crystal	space group	system	method	result
monoclinic WBS₄	P2₁	(001) surface plane, atoms: as cut, against: water	band alignment (HSE06, as a correction to r2SCAN+rVV10)	HSE06 driving force for photocatalytic H₂ evolution at pH 7 0.54 eV; E(O₂/H₂O) − EV (HSE06, pH 7) 0.68 eV; limiting driving force for water splitting at pH 7 (HSE06) 0.54 eV
Na3YIn2S6	C2/m	(131) surface, atoms: as cut, against: water	band alignment (HSE06, as a correction to r2SCAN)	HSE06 driving force for photocatalytic H₂ evolution at pH 7 1.40 eV; E(O₂/H₂O) − EV (HSE06, pH 7) 0.45 eV; limiting driving force for water splitting at pH 7 (HSE06) 0.45 eV
AsP3S6	Pc	(010) surface, against: water	band alignment (HSE06, as a correction to r2SCAN+rVV10)	HSE06 driving force for photocatalytic H₂ evolution at pH 7 0.66 eV; E(O₂/H₂O) − EV (HSE06, pH 7) 1.04 eV; lesser of the H₂ and O₂ evolution margins in neutral water at the lowest-energy facet with the HSE06 hybrid functional 0.66 eV
trigonal copper zinc gallium sulfide CuZn₁₀GaS₁₂	P31m	(101̄0) surface plane, against: water	band alignment (HSE06, as a correction to r2SCAN)	HSE06 driving force for photocatalytic H₂ evolution at pH 7 0.30 eV; E(O₂/H₂O) − EV (HSE06, pH 7) 0.28 eV; limiting driving force for water splitting at pH 7 (HSE06) 0.28 eV